When DyAu3Ga2 (#191) is calculated with HSE06, the max. atomic spin moment ms is 4.391 Bohr magnetons. We ran r2SCAN on Na2InScS4 (P-3m1) and found that its ρ is 3.331 g cm⁻³, its avg. NN distance rNN is 2.689 Å, its a-axis length is 3.777 Å, its unit cell dimension c is 13.47 Å and its avg. NN distance at the Na site (6 neighbors) is 2.905 Å. We ran HSE06 on CaSr3S4 (#65) and found that its cell volume per atom is 26.4 Å3/atom. We ran r2SCAN on HfZrSi (#46) and found that its lowest ω_opt(Γ) (< 0 if imaginary) is 110.8 cm⁻¹.